First-principles data

DFT (r2SCAN) run on Al5 Cu1 Hf1 (P4/mmm) finished: width of the hyperbolic frequency range = 0.00 eV, average interband dielectric loss factor ε″ over the 800–2500 nm band = 31
DFT (r2SCAN) run on Mg1 Pd1 (P4/mmm) finished: width of the hyperbolic frequency range = 0.00 eV, average interband dielectric loss factor ε″ over the 800–2500 nm band = 11
DFT (r2SCAN) run on Au1 Pd2 Pt1 Sc4 (R-3m) finished: width of the hyperbolic frequency range = 0.00 eV, average interband dielectric loss factor ε″ over the 800–2500 nm band = 18
DFT (r2SCAN) run on In1 Pd4 Sn3 Y2 (P-4m2) finished: width of the hyperbolic frequency range = 0.00 eV, average interband dielectric loss factor ε″ over the 800–2500 nm band = 25